We ran PBEsol on CuGa5Se8 (copper gallium selenide) in P-42m (-2.4% uniaxial strain along [110]) and found that its lattice constant a is 5.377 Å, its lattice constant c is 11.20 Å, its density is 5.357 g/cm³, its mean distance to the nearest neighbour is 2.410 Å, its shortest distance from Se to its first shell of neighbours is 2.390 Å and its longest distance from Se to its first shell of neighbours is 2.485 Å.

When BaCd2CSe in P3m1 (+1% biaxial strain in the (0001) plane) is calculated with PET-MAD-S 1.6+D3(BJ) (machine-learned potential), the volume is 24 Å³/atom.

We ran PBE on WGeSi in Amm2 (+2% uniaxial strain along [010], other dimensions held) (remark: doubtful) and found that its density of states within about 0.4 eV of the Fermi level is 0.206 states/eV per atom.

We ran PBEsol on Ga3Ge in P63/mmc and found that its density of states within about 0.2 eV of the Fermi level is 0.474 states/eV per atom.

We ran PBE on intermetallic MnAg in Pm-3m (remark: not the ground state) and found that its formation energy is 0.2 eV/atom.

When HfSnSe4 (hafnium tin selenide) in P-3m1 is calculated with HSEsol, the theoretical band gap is 0.9 eV.

We ran PBEsol on intermetallic CdZnPb in P-6m2 (at 8 GPa) and found that its density of states within about 0.2 eV of the Fermi level is 0.389 states/eV per atom.

We ran LDA on rock salt lead(II) telluride (+1% biaxial strain in the (001) plane) and found that its energy relative to the unstrained cell is 2.717 meV/atom and its mean in-plane stress, positive in tension is 1.325 GPa.

When intermetallic NbCd in Pmma is calculated with r2SCAN, the density of states within about 0.2 eV of the Fermi level is 0.719 states/eV per atom and the mean Fermi velocity is 4.104 10⁵ m/s.

We ran LDA on SrPbP (strontium lead phosphide) in P-6m2 (at 4 GPa) and found that its density of states within about 0.2 eV of the Fermi level is 0.375 states/eV per atom and its mean Fermi velocity is 6.279 10⁵ m/s.

When MoSnSe4 (molybdenum tin selenide) in P-6m2 is calculated with vdW-DF-cx, the volume is 23 Å³/atom.

When ordered Ge0.5Si0.5O2 in Cm is calculated with PBE, the lattice constant a is 9.907 Å, the lattice constant b is 10.50 Å, the lattice constant c is 5.140 Å, the density is 2.382 g/cm³, the mean distance to the nearest neighbour is 1.672 Å and the β of the conventional cell is 120.8 °.